Simulation summary

Within hybrid DFT (HSE06), Cr4In in I4/m is found to have a frequency of the lowest Γ-point optical mode (negative values denote imaginary frequencies) of 175.9 cm^-1.

Within DFT-PBEsol, Ni3W in Pm-3n is found to have an average DOS within approximately ±0.2 eV of the Fermi level of 0.239 states/eV per atom, a Hill shear modulus of 55.76 GPa, a polycrystalline Young's modulus (Hill) of 156.5 GPa, a c11 of 502.7 GPa, a c12 of 154.0 GPa and a c44 of 19.42 GPa.

Within PBEsol on HSE06 bands with spin–orbit coupling, SnSi2 in I-4m2 ((001) in-plane biaxial strain of +1%) (remark: doubtful) is found to have an electron mobility averaged over all directions at room temperature of 603.7 cm2/V·s, an electron mobility at room temperature averaged over directions in the strained plane of 864.6 cm2/V·s, an out-of-plane component of the electron mobility μn under in-plane strain (300 K) of 81.74 cm2/V·s and a hole mobility perpendicular to the strained plane at room temperature of 1727 cm2/V·s.

Within hybrid DFT (HSE06), SnNiPdZr in F-43m is found to have a compression modulus of 158 GPa.

NbTiSc2Ge2 in P-4m2 was studied in DFT (r2SCAN), where its V/N equals 18.7 Å^3/atom.

Within DFT (r2SCAN), Sr4Zn3HgAs4 in P1 is found to have a hole effective mass (harmonic mean over directions) of 0.712 mₑ.

Within GAM, Na2GeN2 in I4/mmm (remark: doubtful) is found to have a hole effective mass (harmonic mean over directions) of 2.066 mₑ.

Within DFT (r2SCAN), NiTi2La in P4/mmm is found to have a V/N of 18.8 Å^3/atom.

CdHg2S3 in P3m1 was studied in DFT (r2SCAN) (remark: without LO-TO splitting), where its highest phonon wavenumber at q = 0 (without LO–TO splitting) equals 283 cm^-1.

Within SCAN, ZrO2 in P42/nmc (applied [100]–[001] shear of +3%) is found to have an E_strain of 1.021 meV/atom and a shear stress τ of 0.985 GPa.

BaSe2S in P-421m (under uniaxial strain of -1% in the [100] direction) was studied in DFT (r2SCAN), where its V/N equals 28.1 Å^3/atom.

Within DFT (r2SCAN), Pt2Si in I4/mmm is found to have a frequency of the lowest Γ-point optical mode (negative values denote imaginary frequencies) of 137.2 cm^-1.